Computed values

- gaseous CF2CCHC(CF2)OH: PBE0-D3(BJ) length of the longest C-F bond 1.32 Å